At the transition-state theory on PBEsol level, a single Cu adatom at a B-type step on Cu(111) with Mn in every other edge site (remark: the same calculation in r2SCAN+rVV10 missed its lab check on barriers; the added element's arrangement is assumed) shows an interlayer mass-transport rate per path, hopping mechanism, downward, at 25 °C of 190 s⁻¹, an interlayer mass-transport rate per path, hopping mechanism, downward, at 100 °C of 21000 s⁻¹, an interlayer mass-transport rate per path, hopping mechanism, downward, at 250 °C of 4.3e+06 s⁻¹ and an interlayer mass-transport rate per path, hopping mechanism, downward, at 400 °C of 8.2e+07 s⁻¹.